First-principles data

crystal	symmetry	system	expt.	theory	result
In2Te	C2/m	-	In2Te (phase not stated): density 6.47 g/cm³	PBEsol	lattice constant a 12.94 Å; lattice constant b 4.348 Å; lattice constant c 6.279 Å; density 6.717 g/cm³; mean distance to the nearest neighbour 3.044 Å; β of the conventional cell 90.72 °
NiRhF6	R-3, rhombohedral	(0001) plane strained biaxially by +2.4%	-	r2SCAN	lattice constant a 5.033 Å; lattice constant c 13.24 Å; density 4.727 g/cm³; mean distance to the nearest neighbour 1.934 Å; shortest distance from F to its first shell of neighbours 1.929 Å; longest distance from F to its first shell of neighbours 1.968 Å
ordered Rb3Au2Br0.5Cl0.5	I4/mmm, tetragonal	-	-	r2SCAN	lattice constant a 5.744 Å; lattice constant c 24.70 Å; density 5.769 g/cm³; mean distance to the nearest neighbour 3.510 Å; mean distance from Rb to its 8 nearest neighbours 3.534 Å
ordered Mg0.25Hg0.75Se0.25Te0.75	R3m, rhombohedral	-	-	r2SCAN	lattice constant a 4.572 Å; lattice constant c 44.49 Å; density 6.729 g/cm³; mean distance to the nearest neighbour 2.765 Å
Pt3SSe2Te3	P3m1, trigonal	uniaxial strain ε = +3% along [1-100]	-	r2SCAN+D3(BJ)	lattice constant a 3.951 Å; lattice constant c 15.18 Å; density 9.557 g/cm³; mean distance to the nearest neighbour 2.580 Å; shortest distance from Te to its first shell of neighbours 2.624 Å; longest distance from Te to its first shell of neighbours 2.662 Å
ordered Ag2SnSe1.5S0.5Te	P1, triclinic	-	-	PBEsol	lattice constant a 7.149 Å; lattice constant b 7.319 Å; lattice constant c 7.344 Å; density 5.889 g/cm³; mean distance to the nearest neighbour 2.543 Å
Hf3TiN	Pm-3m	-	-	r2SCAN	lattice constant a 4.440 Å; density 11.33 g/cm³; mean distance to the nearest neighbour 2.404 Å
Mg2SnO4	Cmc21	at 5 GPa	Mg2SnO4 (Fd-3m) at ambient pressure: density 4.74 g/cm³	r2SCAN	lattice constant a 2.966 Å; lattice constant b 9.795 Å; lattice constant c 9.908 Å; density 5.337 g/cm³; mean distance to the nearest neighbour 2.036 Å; mean distance from the Sn site to its 6 nearest neighbours 2.064 Å